Calculated properties

According to PET-OMAD-S (machine-learned potential), WVSi2 [P-6m2] (remark: without LO-TO splitting) has a highest optical phonon frequency at Γ of 445 cm^-1.

At the PET-MAD-S 1.6 (machine-learned potential) level, F$_{6}$GeLiNa [P312, No. 149] (remark: without LO-TO splitting) shows a highest optical phonon frequency at Γ of 602 cm^-1.

At the PBEsol level, Be$_{3}$Se$_{4}$Zn [P$\bar{4}$3m, No. 215] (remark: without LO-TO splitting) shows a highest optical phonon frequency at Γ of 556 cm^-1.

According to r2SCAN+rVV10, NbS$_{3}$SeTa [P3m1, No. 156] (remark: without LO-TO splitting) has a highest optical phonon frequency at Γ of 386 cm^-1.

At the PBEsol level, Al$_{2}$Se$_{4}$Zn [I$\bar{4}$2m, No. 121] (+1% biaxial strain in the (110) plane) (remark: without LO-TO splitting) shows a highest optical phonon frequency at Γ of 400 cm^-1.

According to r2SCAN, Br$_{3}$ClF$_{4}$Rb$_{2}$Sc$_{2}$ [I4mm, No. 107] (-3% biaxial strain in the (001) plane) (remark: without LO-TO splitting) has a highest optical phonon frequency at Γ of 659 cm^-1.

At the HSE06 level, Ti5In [P-62m] (+0.5% biaxial strain in the (0001) plane) (remark: without LO-TO splitting) shows a highest optical phonon frequency at Γ of 268 cm^-1.

At the HSE06 level, HgSSe$_{4}$Zn$_{4}$ [R3m, No. 160] (+1% biaxial strain in the (10-10) plane) (remark: without LO-TO splitting) shows a highest optical phonon frequency at Γ of 309 cm^-1.